Calculated properties

Formula, Case, Method, Remark, Total adsorption energy of the two co-adsorbed reactants (negative for exothermic adsorption) [eV], E(separated products) − E(separated reactants) [eV], Energy of reaction from infinitely separated reactants to surface-bound products prior to desorption [eV], Energy change on desorption of both gaseous product molecules [eV]
(101) surface of α-cristobalite SiO2 with a single-silanol density of 4.9 nm⁻², "etch step (*O)SiF3 + HF(g) + H2O(g) → *OH + H2O(g) + SiF4(g) (HF breaking the last Si-O back bond, with H2O as the proton's relay), 1.63 nm² surface cell", HSE06-D3(BJ)//r2SCAN+rVV10 with a ωB97M-V cluster correction, not checked against measurements, -1.24, 0.08, -1.04, 1.12